Simulation summary

When the aqueous equilibrium [Ta(C6H4O2)(OH)3(H2O)] ⇌ [TaO(C6H4O2)(OH)2(H2O)]⁻ + H⁺ (ligand, in any protonation state: catecholate) is calculated with ωB97M-V/C-PCM//B3LYP-D4 with no outer waters and a literature proton hydration energy (remark: the same calculation in ωB97M-V/SMD missed its lab check), the acidity constant pK_a at 25 °C is 4.8.
When Hf-site Mn in baddeleyite-type hafnium oxide (charge -2, spin 5/2, about C1 symmetry, nucleus: O with 2 Hf at 1.98 to 1.99 Å and 1 Mn at 2.24 Å, 2.24 Å from the atom with the most spin) is calculated with HSE06 (remark: the sign means little, as η is near 1), the ¹⁷O nuclear quadrupole coupling e²Qq/h is 0.65 MHz and the asymmetry of the EFG tensor is 0.96.
We ran RPBE on interstitial H at the Σ11 (113)[1-10] symmetric tilt grain boundary in L12 Al3Sc (one impurity atom per 1.11 nm²) (remark: not checked against measurements) and found that its Rice-Wang change in work of separation per solute atom, solute at its most stable site on either fracture surface (negative if embrittling) is -0.41 eV.
We ran transition-state theory on rev-vdW-DF2//r2SCAN+rVV10 on MoO2Cl2 adsorbed on a full inhibitor layer of hexanethiol (bound by HexSH → C6H13S* + ½ H2; 5.6 per nm²) on pristine (100) surface of TiN (1.78 nm² slab cell, gas phase at 10 Pa) (remark: not checked against measurements; its electronic state is in doubt; with estimated vibrations) and found that its base-10 logarithm of the equilibrium fractional coverage of the intact adsorbate at 400 °C, without reactions is -11.1.
When Si–O bond cleavage in SiF3-OPO(OH)2 (a cluster model of phosphosilicate glass) by OH⁻ in aqueous solution (extra explicit waters: 3, etchant: 1 M, mechanism: associative) is calculated with ωB97M-V/SMD//B3LYP-D4 (remark: this method missed its lab check), the ΔG‡ at 25 °C (maximum rise in G from the reactants or any prior minimum) is 28.3 kJ mol⁻¹ and the log10(k_Eyring/s⁻¹) per bond at 25 °C with 1 mol/L etchant is 7.8.
When an O atom (neighbours Ga at 1.86 Å (which has 4 O), Ga at 1.99 Å (4 O), Zn at 2.00 Å (4 O), In at 2.38 Å (5 O); 2.38 Å from the defect) at an O vacancy holding one H (charge +1; as H on metal; the missing O was bonded to 2 In and 1 Ga; nearest metals Ga at 1.8 Å, In at 2.1 Å, In at 2.2 Å, Ga at 3.1 Å and Ga at 3.2 Å) in a-In–Ga–Zn–O with cation ratio In:Ga:Zn = 1:3:2 is calculated with HSE06 on r2SCAN geometries (remark: such values missed their lab check; a learned potential made the glass), the C_Q (e²qQ/h) of ¹⁷O is -3.09 MHz and the asymmetry ηQ of the quadrupole coupling tensor is 0.58.
When the prereaction complex for the ligand exchange MoO2Br2(g) + AlH3(g) → MoH(O)2Br(g) + AlH2Br(g) (spin-zero state) is calculated with PW6B95-D3(BJ)//ωB97X-D3(BJ) (remark: not checked against measurements), the 298 K enthalpy referenced to the isolated reactants is -84.6 kJ mol⁻¹.
We ran ωB97X-D3(BJ) on the Si(CH3)3(OCH3)···SiF(OSiH3)3 reactant complex on the gas-phase pathway to SiF(CH3)3 + Si(OCH3)(OSiH3)3 (singlet; second reactant: a molecular model of a fluoride; surface modeled: silica) and found that its silicon–oxygen distance for the bond that the reaction forms is 3.16 angstrom and its Si-O MBO (bond formed on reaction) is 0.00.
We ran r2SCAN+rVV10//rev-vdW-DF2 on the reaction iPr-dad* → CH3CH(CH3)NCHCH* + CH3CH(CH3)N* on Si-terminated NiSi2(111) (iPr-dad: 1,4-diisopropyl-1,4-diazabutadiene) (remark: not checked against measurements) and found that its ΔrE for separately adsorbed species is 0.54 eV.
When Mo(HN(CH3)2)(NH) adsorbed on Mo/N-terminated β-Mo2N(001) is calculated with rev-vdW-DF2, the shortest bond from adsorbate Mo to surface Mo is 2.39 angstrom, the shortest interfacial N–Mo bond, adsorbate N to surface Mo is 2.16 angstrom, the maximum Mo-N bond length within the adsorbate is 2.22 angstrom and the intra-adsorbate C–N bond length is 1.48 angstrom.
We ran r2SCAN+rVV10 on ZrO2 (polar orthorhombic, Pca2_1) co-doped with La on 6.25% and Ce on 3.12% of cation sites, with charge-compensating vacancies on 1.56% of the O sublattice (unstressed, disorder represented by a single Zr29La2CeO63 quasirandom cell) (remark: not checked against measurements) and found that its calculated band gap (counting any defect levels) is 2.36 eV.
We ran PBEsol on Si-site W in 4H-silicon carbide (4H, Si(k) site, neutral charge state, 2 unpaired electrons) (remark: from a small supercell, whose images affect the defect strongly) and found that its W–C distance to the 3 nearest C neighbors is 2.01 angstrom, its longitudinal force constant ΦL(W–C) for the 3 C atoms nearest to W is 15.3 eV/Å², its W–C distance (4th nearest C atom) is 2.08 angstrom and its bond-stretching force constant k between W and its 4th closest C atom is 10.9 eV/Å².
When N at the Σ9 (114)[1-10] symmetric tilt grain boundary in bcc Mo (interstitial, 2.37 solute atoms per nm²) is calculated with r2SCAN + Landauer transport (remark: this method missed its lab check on pure metals' clean boundaries), the solute contribution to the specific grain boundary resistance is 0.078 fΩ m², the ASR (area-specific resistance) is 0.968 fΩ m², the mean reflection coefficient for electrons is 54.3 % and the Landauer conductance divided by cross-sectional area is 0.5612 ×10¹⁵ S/m².
We ran scalar-relativistic ωB97M-V on an isolated pair of neutral O and Cl atoms (lowest electronic state found, relative to the separate atoms) (remark: not checked against measurements) and found that its pair interaction energy at an interatomic distance of 1.4 Å is -2.309 eV.
We ran detailed balance with unit sticking on rev-vdW-DF2 on CH3Cl adsorbate on Al3Ti(110), Al-terminated (remark: this method missed its lab check on binding energies) and found that its log10 k_des (s⁻¹) at 200 °C is 11.6, its log10 k_des (s⁻¹) at 300 °C is 12.0 and its log10 k_des (s⁻¹) at 400 °C is 12.2.
When the gas-phase reaction IrF4⁻ → IrF3⁻ + F is calculated with ωB97M-V//ωB97X-D3(BJ) (remark: not checked against measurements; a ground state's spin is unsure), the 0 K dissociation energy is 5.13 eV.
When the reaction RuCp2 → Ru(C5H5)* + C5H5* (RuCp2 = bis(cyclopentadienyl)ruthenium) on Cu(111) (clean surface) (cell footprint 0.88 nm²) is calculated with RPBE//r2SCAN+rVV10 (remark: r2SCAN+rVV10 missed its lab check on barriers; the saddle may be that of another motion), the surface reaction barrier starting from the adsorbed state is 3.15 eV and the ΔETS (vs. separated reactants) is 3.59 eV.
We ran PBEsol ΔSCF on r2SCAN+rVV10 geometries on an N atom (bonded to 2 C and Hf; one of 3 alike) of gaseous (cyclopentadienyl)tris(dimethylamido)hafnium (HfCp(NMe2)3) (molecule in vacuo) (remark: its lab check passed, but lacked some of these elements) and found that its N 1s core-electron binding energy (CEBE) relative to vacuum after calibration to a single measured line is 403.14 eV and its XPS chemical shift of N 1s vs. N bonded to 3 H in NH3(g) is -2.38 eV.
When the gas-phase reaction SiH2Cl2 → SiHCl + HCl is calculated with rev-vdW-DF2//PBE0-D3(BJ) (remark: not checked against measurements), the reaction enthalpy at 298 K is 263.7 kJ mol⁻¹.
When an H atom (neighbours Ga at 1.59 Å (which has 3 O), Zn at 1.89 Å (3 O); nearest O at 2.68 and 2.70 Å) at an O vacancy holding two H (charge 0; as two H on metals; the missing O was bonded to 2 Ga and 2 Zn; nearest metals Ga at 1.8 Å, Zn at 2.1 Å, Ga at 2.7 Å, Zn at 2.7 Å and Zn at 3.6 Å) in low-density amorphous InGaZnO4 (5.24 g/cm³) is calculated with HSE06 on r2SCAN geometries (remark: such values missed their lab check, which had only other elements; a learned potential made the glass; includes a lasting rearrangement of the glass), the ²H quadrupolar coupling constant (C_Q) is 0.073 MHz and the asymmetry ηQ of the quadrupole coupling tensor is 0.27.
We ran ωB97M-V without VV10//ωB97X-D3(BJ) on gaseous SBr (name: sulfur monobromide) (remark: not checked against measurements) and found that its isotropic static electronic polarizability is 6.49 Å^3.
When Zr5Pb3Te (P63/mcm, No. 193) (r2SCAN-relaxed structure) is calculated with r2SCAN with spin–orbit coupling + Boltzmann transport with a constant mean free path (remark: the same calculation in r2SCAN missed its lab check), the nH(295 K) from the magnitude of the mean Hall coefficient is 0.679 ×10²² cm⁻³ and the ratio of Hall mobility to mean free path (in nm) at 295 K is 1.93 cm²/Vs.
When the V_Pt–F complex in platinum dialuminide (Fm-3m, No. 225) (F in 2-fold Al coordination) is calculated with r2SCAN, the net Bader charge of fluorine is -1.01 e and the F Bader volume is 14.1 Å^3.
We ran PBE0-D3(BJ)//ωB97X-D3(BJ) on Cl⁻ formation from gaseous CFCl2I by electron-induced ion-pair dissociation, leaving CFClI⁺ (remark: not checked against measurements) and found that its thermochemical onset at 0 K is 7.47 eV.
When solid Ru(cod)(C6H4F2) (C6H4F2 has SMILES Fc1ccc(F)cc1) (P212121 molecular crystal, primitive cell of 4 formula units) is calculated with r2SCAN+rVV10//rev-vdW-DF2 (remark: the same calculation in rev-vdW-DF2 missed its lab check on differences between like compounds), the electronic sublimation energy (no vibrational corrections) is 113.9 kJ mol⁻¹ and the enthalpy of sublimation at 298 K, estimated as the static sublimation energy minus 2RT is 109.0 kJ mol⁻¹.
When the isolated neutral F–Mn diatomic system (spin treatment: unrestricted, state: lowest found) is calculated with scalar-relativistic LDA (remark: unlike r2SCAN's), the net number of unpaired spins at a separation of 0.4 Å is 2, the net number of unpaired spins at a separation of 0.6 Å is 0.00, the net number of unpaired spins at a separation of 0.7 Å is 0.00, the net number of unpaired spins at a separation of 1 Å is 0.00 and the net number of unpaired spins at a separation of 1.5 Å is 4.
We ran r2SCAN+rVV10//rev-vdW-DF2 on the elementary step CCHCHCHCC* → CCCHCHCC* + H* at the Al/Ni-terminated (110) surface of NiAl (remark: not checked against measurements) and found that its ΔrE for separately adsorbed species is 0.03 eV.
When a C atom (in C6H18HfN3; bonded to 3 H and N; one of 6 alike) of the adsorbed product of the step Hf(NMe2)4 → Hf(NMe2)3* + NMe2* on bare GaAs(110) (coverage 0.74 per nm²) is calculated with r2SCAN+rVV10 (remark: the product may have lower forms), the internuclear distance of the carbon-hydrogen bond is 1.10 angstrom, the internuclear distance of the carbon-nitrogen bond is 1.45 angstrom and the height h above the top non-H atom of the adsorbate-free slab is 2.0 angstrom.
We ran r2SCAN on Nb-substituted InGaZnO4 (R3m, 11.1% of the In sublattice, 1.4×10²¹ cm⁻³) (crystal with Ga and Zn in separate layers, periodic array of neutral dopants, at the undoped r2SCAN lattice, a competing form, site symmetry m) (remark: not checked against measurements) and found that its energy relative to the preferred form with site symmetry m is 0.09 eV, its mean radius R1 of the first coordination shell of Nb is 2.168 angstrom, its minimum nearest-neighbor bond length d_min of Nb is 2.056 angstrom, its length of the longest bond between niobium and its nearest neighbours is 2.502 angstrom, its shift of Nb away from its nominal lattice site is 0.28 angstrom and its total moment μ_tot per dopant is 1.02 μB.
When an isolated pair of neutral As and Y atoms (lowest electronic state found, classical scattering by the repulsive part of the potential, by centre-of-mass energy) is calculated with scalar-relativistic MP2 (remark: not checked against measurements; less sure, as one determinant describes the pair poorly), the σm at 100 eV is 4.57 Å², the σm at 300 eV is 2.77 Å², the σm at 1000 eV is 1.47 Å² and the σm at 3000 eV is 0.781 Å².
We ran r2SCAN on Be-site Si in bromellite (beryllium oxide) and found that its net atomic charge of Si from Bader analysis, defect charge state +2 is 3.32 e, its net atomic charge of Si from Bader analysis, defect charge state 0 is 1.84 e, its net atomic charge of Si from Bader analysis, defect charge state -2 is 0.24 e, its net atomic charge of Si from Bader analysis, defect charge state -3 is -0.52 e and its net atomic charge of Si from Bader analysis, defect charge state -4 is -1.25 e.
When an N atom (bonded to 2 C and Sn; one of 3 alike) of intact adsorbed Sn(NMe2)4 on Si3N4 (amorphous, 4.3 NH2 + 4.3 NH per nm²) (adsorbed at a surface density of 0.86 × 10¹⁴ per cm²) is calculated with r2SCAN ΔSCF on r2SCAN+rVV10 geometries (remark: not checked against measurements; one small patch, and a learned potential made the glass; the surface is metastable, as it has a lower form; partly dissociated, with a bond stretched by over 18%; a bond of the surface opens), the shift in N 1s binding energy from that of N bonded to 2 C and Sn in tetrakis(dimethylamido)tin(IV) vapour is -0.94 eV, the ΔBE_initial(N 1s) vs. N bonded to 2 C and Sn in Sn(NMe2)4(g) is 0.03 eV and the final-state (screening) part of the N 1s shift (relative to N bonded to 2 C and Sn in gaseous Sn(NMe2)4) is -0.97 eV.